The etch step (*O)3SiF + HF(g) + H2O(g) → (*O)2SiF2 + *OH + H2O(g) (HF breaking the Si-O back bond, with H2O as the proton's relay) on amorphous SiO$_2$ with an OH coverage of 4.1 nm⁻² (at a site where one Si atom starts bonded to F at 1.59, O at 1.60, O at 1.62, O at 1.63 Å, 1.45 nm² cell) was studied in HSE06-D3(BJ)//r²SCAN+rVV10 (remark: not checked against measurements; a better way to the gas may need less; one patch of a glass that a learned potential made; one site of one small amorphous model; the reference surface relaxed to a lower form; the surface is metastable, as it has a lower form), where its desorption energy (E$_{des}$) of the gas-phase product equals 0.58 eV.